amorphous InGaZnO4 (cooled at 270 K/ps), In atom (bonded to 6 O; 3.53 Å from the defect) at an O vacancy holding one H (charge +1; as H on metal; the missing O was bonded to 1 In, 1 Ga and 2 Zn; nearest metals Ga at 1.9 Å, Zn at 2.4 Å, Zn at 2.5 Å, In at 2.8 Å and Ga at 3.3 Å) by r²SCAN (remark: not checked against measurements; a learned potential made the glass; without the cell's charged background, about 0.2 eV higher per unit of positive charge; with the core hole its sign may differ) -> initial-state In 1s binding-energy shift (relative to its element's mean in the defect-free film) -0.45 eV, initial-state In 1s binding-energy shift (relative to the same atom without the defect) 0.03 eV
non-crystalline In–Ga–Zn oxide with [In]:[Ga]:[Zn] = 5:1:3, In atom (with a share of the trapped electrons; neighbours O at 2.12, 2.23, 2.25, 2.25 and 2.29 Å; nearest metal Zn at 3.07 Å; 2.61 Å from the defect) at interstitial H (charge -1; as a hydroxyl; nearest metals In at 2.5 Å, In at 2.6 Å, In at 2.6 Å, In at 2.7 Å and Zn at 3.4 Å) by r²SCAN (remark: not checked against measurements; a learned potential made the glass; it may ionize in a larger cell; metals trap two of the electrons, and in HSE06 such forms are almost never as stable as charge +1; includes a lasting rearrangement of the glass; without the cell's charged background, about 0.2 eV higher per unit of positive charge; with the core hole its sign may differ) -> initial-state In 1s binding-energy shift (relative to its element's mean in the defect-free film) 0.14 eV, initial-state In 1s binding-energy shift (relative to the same atom without the defect) 0.74 eV
amorphous In-Ga oxide (In:Ga = 3:1), In atom (bonded to 4 O; to 5 O without the defect; 2.26 Å from the defect) at an O vacancy (charge 0; the missing O was bonded to 3 In; nearest metals In at 1.8 Å, In at 2.2 Å, In at 2.3 Å, In at 2.8 Å and Ga at 3.8 Å) by r²SCAN (remark: not checked against measurements; a learned potential made the glass; with the core hole its sign may differ) -> initial-state In 1s binding-energy shift (relative to its element's mean in the defect-free film) 0.31 eV, initial-state In 1s binding-energy shift (relative to the same atom without the defect) 0.34 eV
non-crystalline In–Ga–Zn oxide with [In]:[Ga]:[Zn] = 2:1:1, In atom (bonded to 6 O; to 5 O without the defect; 3.72 Å from the defect) at an O vacancy (charge +2; the missing O was bonded to 1 In, 1 Ga and 1 Zn; nearest metals Ga at 2.1 Å, Zn at 2.1 Å, In at 2.3 Å, In at 3.7 Å and In at 3.8 Å) by r²SCAN (remark: not checked against measurements; a learned potential made the glass; without the cell's charged background, about 0.2 eV higher per unit of positive charge; with the core hole its sign may differ) -> initial-state In 1s binding-energy shift (relative to its element's mean in the defect-free film) 0.31 eV, initial-state In 1s binding-energy shift (relative to the same atom without the defect) 0.45 eV
In2O3 in the amorphous phase, In atom (bonded to 5 O; 2.76 Å from the defect) at interstitial H (charge -1; as H on metal; nearest metals In at 1.8 Å, In at 1.9 Å, In at 2.8 Å, In at 2.9 Å and In at 3.5 Å) by r²SCAN (remark: not checked against measurements; a learned potential made the glass; usually not the lowest form at this charge; without the cell's charged background, about 0.2 eV higher per unit of positive charge; with the core hole its sign may differ) -> initial-state In 1s binding-energy shift (relative to its element's mean in the defect-free film) 0.26 eV, initial-state In 1s binding-energy shift (relative to the same atom without the defect) -0.14 eV
non-crystalline In–Ga–Zn oxide with [In]:[Ga]:[Zn] = 3:1:2, In atom (bonded to 5 O; 2.68 Å from the defect) at an O vacancy holding one H (charge -1; as H on metal; the missing O was bonded to 3 In; nearest metals In at 1.5 Å, In at 2.2 Å, Ga at 2.5 Å, In at 2.7 Å and In at 3.5 Å) by r²SCAN (remark: not checked against measurements; a learned potential made the glass; it may ionize in a larger cell; metals trap two of the electrons, and in HSE06 such forms are almost never as stable as charge +1; includes a lasting rearrangement of the glass; without the cell's charged background, about 0.2 eV higher per unit of positive charge; with the core hole its sign may differ) -> initial-state In 1s binding-energy shift (relative to its element's mean in the defect-free film) -0.23 eV, initial-state In 1s binding-energy shift (relative to the same atom without the defect) -0.16 eV
non-crystalline In–Ga–Zn oxide with [In]:[Ga]:[Zn] = 10:1:1, In atom (bonded to 5 O; to 6 O without the defect; 2.52 Å from the defect) at interstitial H (charge -1; as H on metal; nearest metals In at 2.0 Å, In at 2.0 Å, In at 2.5 Å, In at 3.0 Å and Zn at 3.1 Å) by r²SCAN (remark: not checked against measurements; a learned potential made the glass; usually not the lowest form at this charge; without the cell's charged background, about 0.2 eV higher per unit of positive charge; with the core hole its sign may differ) -> initial-state In 1s binding-energy shift (relative to its element's mean in the defect-free film) 0.07 eV, initial-state In 1s binding-energy shift (relative to the same atom without the defect) -0.11 eV
non-crystalline In–Ga–Zn oxide with [In]:[Ga]:[Zn] = 4:2:3, In atom (bonded to 5 O; 3.58 Å from the defect) at an O vacancy (charge +2; the missing O was bonded to 1 Ga and 2 Zn; nearest metals Zn at 2.0 Å, Ga at 2.1 Å, Zn at 2.3 Å, In at 3.5 Å and Ga at 3.6 Å) by r²SCAN (remark: not checked against measurements; a learned potential made the glass; without the cell's charged background, about 0.2 eV higher per unit of positive charge; with the core hole its sign may differ) -> initial-state In 1s binding-energy shift (relative to its element's mean in the defect-free film) -0.01 eV, initial-state In 1s binding-energy shift (relative to the same atom without the defect) 0.17 eV
amorphous In-Zn oxide (In:Zn = 1:5), In atom (bonded to 5 O; 3.64 Å from the defect) at an O vacancy holding one H (charge +1; as H on metal; the missing O was bonded to 4 Zn; nearest metals Zn at 1.9 Å, Zn at 2.0 Å, Zn at 2.0 Å, Zn at 2.8 Å and Zn at 3.1 Å) by r²SCAN (remark: not checked against measurements; a learned potential made the glass; without the cell's charged background, about 0.2 eV higher per unit of positive charge; with the core hole its sign may differ) -> initial-state In 1s binding-energy shift (relative to its element's mean in the defect-free film) 0.17 eV, initial-state In 1s binding-energy shift (relative to the same atom without the defect) -0.10 eV
amorphous In-Ga-Zn oxide (In:Ga:Zn = 4:1:1), In atom (bonded to 6 O; 3.58 Å from the defect) at interstitial H (charge -1; as H on metal; nearest metals In at 1.9 Å, In at 2.0 Å, Ga at 2.8 Å, In at 3.0 Å and In at 3.1 Å) by r²SCAN (remark: not checked against measurements; a learned potential made the glass; usually not the lowest form at this charge; without the cell's charged background, about 0.2 eV higher per unit of positive charge; with the core hole its sign may differ) -> initial-state In 1s binding-energy shift (relative to its element's mean in the defect-free film) -0.29 eV, initial-state In 1s binding-energy shift (relative to the same atom without the defect) -0.30 eV